Calculated properties

- LaRu₂P₂(1 0 1) surface (space group I4/mmm, tetragonal), 3.8 Å film: DFT-PBEsol mean distance to the nearest neighbour 2.409 Å, distance between the film's outermost nuclei 2.417 Å, shortest distance between two atoms 2.252 Å
- SrCo2As2 (space group I4/mmm), (101) surface, 11.3 Å film: DFT-PBE mean distance to the nearest neighbour 2.458 Å, distance between the film's outermost nuclei 10.22 Å, shortest distance between two atoms 2.224 Å
- TiSi2, (001) film, about 8 Å thick, with Hf for the outermost Ti: DFT-PBEsol mean distance to the nearest neighbour 2.565 Å, height between the outermost atoms 6.735 Å, distance from a replaced site to the nearest atom of the rest of the film 2.684 Å
- Au₂InSb(0 1 0) surface (space group P2₁/m, monoclinic), 8.6 Å film: DFT-PBE mean distance to the nearest neighbour 2.834 Å, distance between the film's outermost nuclei 5.774 Å, shortest distance between two atoms 2.756 Å
- YPtBi (space group F-43m), (110) surface, 7.2 Å film: DFT-r2SCAN mean distance to the nearest neighbour 2.826 Å, distance between the film's outermost nuclei 5.173 Å, shortest distance between two atoms 2.722 Å
- ordered Hf₀.₂₅Zr₀.₇₅Se₂ (space group P-3m1, trigonal), 2D slab, 3 layers: PBE+D3(BJ) mean distance to the nearest neighbour 2.677 Å, height between the outermost atoms 15.30 Å, mean spacing of the layers 6.056 Å
- Al₄PN₃, 2D slab: DFT-PBEsol mean distance to the nearest neighbour 1.867 Å, height between the outermost atoms 0.000 Å, lattice constant a 6.618 Å, mean distance from N to its 3 nearest neighbours 1.842 Å, mean distance from P to its 3 nearest neighbours 2.144 Å
- BAl2As2Sb (space group Imm2), (100) surface, 5.8 Å film: DFT-PBEsol mean distance to the nearest neighbour 2.233 Å, distance between the film's outermost nuclei 4.365 Å, shortest distance between two atoms 2.024 Å
- In₂AlAs₂Sb(11-20) surface (space group P3m1, trigonal), 8.6 Å film: DFT-PBEsol mean distance to the nearest neighbour 2.573 Å, distance between the film's outermost nuclei 7.718 Å, shortest distance between two atoms 2.434 Å
- MoP (space group P-6m2), (11-20) surface, 11.4 Å film: DFT-PBE mean distance to the nearest neighbour 2.431 Å, distance between the film's outermost nuclei 10.03 Å, shortest distance between two atoms 2.376 Å
- CuAl₃(0 1 0) surface (space group C2/m, monoclinic), 4.2 Å film: DFT-PBEsol mean distance to the nearest neighbour 2.635 Å, distance between the film's outermost nuclei 2.900 Å, shortest distance between two atoms 2.443 Å
- ordered Zr₀.₅Ti₀.₅Si(1 0 0) surface (space group Pmn2₁, orthorhombic), 3.7 Å film: DFT-PBE mean distance to the nearest neighbour 2.523 Å, distance between the film's outermost nuclei 2.108 Å, shortest distance between two atoms 2.407 Å